With HISS + transition-state theory with a kT/h prefactor, we obtain for a regular O atom near the interface of amorphous HfO2 on amorphous InGaZnO4 (1.4 Å into the amorphous InGaZnO4 from interface 1, total charge +1, reaction: O-H → H on another O, sought towards the channel's middle) (remark: one path at one site in one model; the products have a lower arrangement; not checked against measurements) a log10 kr (s⁻¹, ZPE-corrected, T = 125 °C) of 10.4 and a log10 kr (s⁻¹, ZPE-corrected, T = 400 °C) of 11.7.

Calculations on regular O atom near the a-SiO₂/a-InGaZnO₄ interface (1.2 Å into the amorphous InGaZnO4 from interface 2, total charge +1, reaction: O-H → H on another O, sought towards the channel's middle) with HISS + transition-state theory with a kT/h prefactor (remark: one path at one site in one model; not checked against measurements) yield a log10 kr (s⁻¹, ZPE-corrected, T = 125 °C) of 9.2 and a log10 kr (s⁻¹, ZPE-corrected, T = 400 °C) of 11.0.